According to DFT (PBEsol), SnGe3STe2Se (P1) (remark: doubtful: the cell and its end members may not have kept one structure) has a mixing energy relative to SnGe3STe3 and SnGe3SSe3 in the Pm structure of -2.920 meV atom⁻¹.